First-principles data

compound & symmetry & case & method & result \\
\hline
ordered GaP₀.₅Sb₀.₅ & Pmc2₁ & - & DFT (PBE) & bulk modulus B0 57 GPa \\
HfZrC2 & Pmmn & (010) surface, 9.3 Å film & DFT (PBEsol) & average nearest-neighbor distance 2.269 Å; slab thickness between the outermost nuclei 6.968 Å; minimum interatomic distance 2.218 Å \\